Computed values

When BaY2O2 in I4/mmm is calculated with r2SCAN+rVV10, the shear modulus of elasticity is 18.8 GPa, the E is 48.0 GPa, the Poisson's ratio is 0.28, the mass density is 4.01 g/cm^3, the modulus of hydrostatic compression is 35.6 GPa and the A_U is 3.7.

We ran r2SCAN meta-GGA on PdRa2H6 in Cmce and found that its Pd–H nearest-neighbor distance is 1.65 angstrom and its Ra–H nearest-neighbor distance is 2.72 angstrom.

When InRh2Y3 in P4/mmm is calculated with r2SCAN meta-GGA, the elastic stiffness C11 is 134 GPa, the elastic stiffness C12 is 62.0 GPa, the elastic stiffness C13 is 75.8 GPa, the elastic stiffness C33 is 103 GPa, the elastic stiffness C44 is 37.7 GPa and the elastic stiffness C66 is 34.1 GPa.

When FeCu2OCl2 in Cmc21 is calculated with r2SCAN+U, the hole effective mass along [100] is 2.4 m_e, the hole mass parallel to the c-axis is 5.1 m_e and the hole effective mass along b is 26 m_e.

We ran r2SCAN meta-GGA on freieslebenite PbAgSbS3 and found that its CBM effective mass is 0.67 m_e.

We ran r2SCAN meta-GGA on Zn2RuZr in Pmmn and found that its distance between nearest zinc atoms is 2.69 angstrom, its Ru–Zn nearest-neighbor distance is 2.70 angstrom and its Zr–Ru nearest-neighbor distance is 2.75 angstrom.

We ran r2SCAN+rVV10 on C11H16N2O6Zn in P1 and found that its average net Bader charge per N atom is -1.24 e, its average net Bader charge per H atom is 0.23 e, its average net Bader charge per Zn atom is 1.36 e, its average net Bader charge per C atom is 0.46 e and its average net Bader charge per O atom is -1.28 e.

We ran r2SCAN+rVV10 shifted to the HSE06 gap on Tm2BaSe4 in Pnma and found that its refractive index n_a at 589 nm is 2.61, its index of refraction for b-polarized light (589 nm) is 2.68 and its refractive index n in the crystallographic c direction at λ = 589 nm is 2.66.

When BiB2O4F in P32 is calculated with r2SCAN shifted to the HSE06 gap, the static index of refraction (electronic only) is 1.88, the clamped-ion dielectric permittivity ε(∞) is 3.54, the n at 589 nm is 1.91, the long-wavelength refractive-index anisotropy is 0.034, the double refraction for 589 nm light is 0.036 and the Abbe number (ν_d) is 42.

When C12H12CdI2N2 in C2/c is calculated with r2SCAN+rVV10, the mean atoms-in-molecules (AIM) basin volume for N is 13.7 Å³, the mean atoms-in-molecules (AIM) basin volume for H is 6.9 Å³, the mean atoms-in-molecules (AIM) basin volume for Cd is 17.9 Å³, the mean atoms-in-molecules (AIM) basin volume for C is 9.8 Å³ and the mean atoms-in-molecules (AIM) basin volume for I is 49.6 Å³.

We ran r2SCAN+rVV10 on Cu2Sb2S5 in C2/m and found that its wavelength of the dip in reflectivity is 740 nm and its reflectance at the dip is 26 %.

When BiPd2Se3 in P-3m1 is calculated with r2SCAN meta-GGA, the colour parameter L* is 81, the a* coordinate in CIELAB color space is 1, the color parameter b* is 2 and the CIE 1976 a,b chroma is 2.